First-principles data

GGA-PBEsol run on BaSrMg2Bi4(100) surface in I4mm, slab thickness = 9.3 Å finished: electron work function = 3.60 eV
HSE12s run on Ca2RuH6(111) surface in Fm-3m, slab thickness = 4.1 Å finished: valence band maximum below the vacuum level = 4.72 eV
r2SCAN+SOC run on ScAgSn in P63mc, antimony substitutional on tin (Sb_Sn), 1/12 substitution finished: DOS within ~0.4 eV of E_F = 0.317 states/eV per atom
DD-PBE0 run on Rb2PtTe2 in C2/m, bismuth substitutional on platinum (Bi_Pt), 1/7 substitution finished: computed E_LUMO − E_HOMO = 0.947 eV, net spin magnetization integrated over the cell = 1 μB, largest local magnetic moment (spin contribution) = 0.346 μB
r²SCAN run on Ga8P7As in Fmm2, neutral arsenic-on-gallium antisite (As_Ga) (site 4 of 4), cell size N_atoms = 32 finished: average displacement of first-nearest-neighbor atoms away from the defect site = 0.141 Å, largest host-atom relaxation distance = 0.184 Å
GGA-PBEsol run on WN2 in Fd-3m, vanadium substitutional on tungsten, 12.5% V substitution (remark: doubtful) finished: net spin magnetization integrated over the cell = 0.170 μB, largest local magnetic moment (spin contribution) = 0.019 μB
r²SCAN run on VMo2NbO8 in Cmmm (remark: not the ground state) finished: DOS within ~0.4 eV of E_F = 0.316 states/eV per atom, spin polarization around the Fermi energy = 14.24 %, largest local magnetic moment (spin contribution) = 1.410 μB
r²SCAN run on Ca3Y3As2PS3 in Cm finished: hole effective mass (harmonic mean over directions) = 0.432 mₑ, G_Hill = 47.78 GPa, Young's modulus (Voigt–Reuss–Hill average) = 116.0 GPa, formation energy referenced to the R3m phases of CaYAsS and CaYPS = 1.006 meV atom⁻¹, VRH Poisson's ratio = 0.214, polycrystalline P-wave velocity = 5.849 km s⁻¹
PET-OMAD-S (machine-learned potential) run on La2Cu7AgSi4 in Cm finished: volume per atom = 15.5 Å^3/atom
DSH run on BaSrBiAt in R3m, neutral barium-on-strontium antisite (Ba_Sr), cell size N_atoms = 28 finished: computed max. energy gap near E_F = 1.837 eV, computed E_LUMO − E_HOMO = 1.837 eV
r²SCAN run on Ba3Bi4O12 in Im-3, neutral native oxygen interstitial (O_i), cell size N_atoms = 38 finished: DOS within ~0.4 eV of E_F = 0.082 states/eV per atom
WC run on A15 Zr3Au in Pm-3n, In substituting for Au, 1 in 8 (remark: doubtful: it includes the strain energy of another functional's geometry) finished: ΔE_sub = 0.39 eV